Simulation summary

a-InGaZnO$_4$ at a low density of 4.75 g/cm³, O atom (of a hydroxyl; neighbours Ga at 1.81 Å (which has 4 O), Zn at 1.96 Å (4 O); H at 1.034 Å; 1.03 Å from the defect) at interstitial H (charge +1; as a hydroxyl; nearest metals Ga at 2.2 Å, Zn at 2.3 Å, Zn at 2.4 Å, In at 3.1 Å and Ga at 3.1 Å), smeared by 1 eV, energy axis anchored to the peak position measured for ZnO by r2SCAN with half a core hole (remark: not checked against measurements; a learned potential made the glass; includes a lasting rearrangement of the glass) -> X-ray absorption cross-section σ at O K-edge peak 1 of 3 1.10 Mb, O K-edge absorption cross section at the 2nd of 3 peaks 0.91 Mb, O K-edge XAS peak height (absolute cross section, 3rd of 3 peaks) 1.16 Mb
amorphous 3:1:1 indium-gallium-zinc oxide, O atom (neighbours Ga at 1.99 Å (which has 5 O), In at 2.11 Å (6 O), In at 2.15 Å (6 O), In at 2.24 Å (6 O)), pristine, quenched model 4, 1 eV broadening, energies calibrated against the measured ZnO peak by LAK with a full core hole on r2SCAN geometries (remark: not checked against measurements; a learned potential made the glass) -> X-ray absorption cross-section σ at O K-edge peak 1 of 2 1.31 Mb, O K-edge absorption cross section at the 2nd of 2 peaks 0.84 Mb
amorphous In-Ga mixed oxide with a molar In-to-Ga ratio of 3:1, O atom (neighbours Ga at 1.86 Å (which has 4 O), Ga at 1.90 Å (4 O), In at 2.14 Å (6 O)), pristine, quenched model 1, 1 eV broadening, energies calibrated against the measured ZnO peak by r2SCAN with half a core hole (remark: not checked against measurements; a learned potential made the glass) -> X-ray absorption cross-section σ at O K-edge peak 1 of 2 1.24 Mb, O K-edge absorption cross section at the 2nd of 2 peaks 0.99 Mb
amorphous 1:1:2 indium-gallium-zinc oxide, O atom (neighbours Ga at 1.83 Å (which has 4 O), Ga at 1.84 Å (4 O), In at 2.21 Å (6 O)), pristine, quenched model 1, 1 eV broadening, energies calibrated against the measured ZnO peak by LAK with a full core hole on r2SCAN geometries (remark: not checked against measurements; a learned potential made the glass) -> X-ray absorption cross-section σ at O K-edge peak 1 of 2 1.24 Mb, O K-edge absorption cross section at the 2nd of 2 peaks 0.61 Mb
amorphous 10:1:1 indium-gallium-zinc oxide, O atom (neighbours Zn at 1.93 Å (which has 4 O), In at 2.05 Å (5 O), In at 2.08 Å (6 O)), pristine, quenched model 1, 1 eV broadening, energies calibrated against the measured ZnO peak by r2SCAN with half a core hole (remark: not checked against measurements; a learned potential made the glass) -> X-ray absorption cross-section σ at O K-edge peak 1 of 3 1.04 Mb, O K-edge absorption cross section at the 2nd of 3 peaks 0.77 Mb, O K-edge XAS peak height (absolute cross section, 3rd of 3 peaks) 0.94 Mb
amorphous 1:3:6 indium-gallium-zinc oxide, O atom (neighbours Ga at 1.87 Å (which has 4 O), Zn at 1.90 Å (4 O), Zn at 1.95 Å (4 O), Zn at 2.21 Å (4 O)), pristine, quenched model 3, 1 eV broadening, energies calibrated against the measured ZnO peak by r2SCAN with a full core hole (remark: not checked against measurements; a learned potential made the glass) -> X-ray absorption cross-section σ at O K-edge peak 1 of 3 1.24 Mb, O K-edge absorption cross section at the 2nd of 3 peaks 1.21 Mb, O K-edge XAS peak height (absolute cross section, 3rd of 3 peaks) 0.34 Mb
amorphous In-Zn oxide (In:Zn = 1:1), O atom (neighbours Zn at 1.91 Å (which has 4 O), Zn at 2.02 Å (5 O), Zn at 2.06 Å (4 O), In at 2.23 Å (6 O)), defect-free, quenched sample 4, 1 eV broadening, energy scale calibrated to ZnO's measured peak by r2SCAN with a full core hole (remark: not checked against measurements; a learned potential made the glass) -> X-ray absorption cross-section σ at O K-edge peak 1 of 2 1.09 Mb, O K-edge absorption cross section at the 2nd of 2 peaks 0.50 Mb
amorphous 4:1:1 indium-gallium-zinc oxide, O atom (neighbours Ga at 1.90 Å (which has 5 O), In at 2.01 Å (5 O), In at 2.07 Å (6 O)), pristine, quenched model 3, 1 eV broadening, energies calibrated against the measured ZnO peak by LAK with a full core hole on r2SCAN geometries (remark: not checked against measurements; a learned potential made the glass) -> X-ray absorption cross-section σ at O K-edge peak 1 of 2 1.07 Mb, O K-edge absorption cross section at the 2nd of 2 peaks 0.68 Mb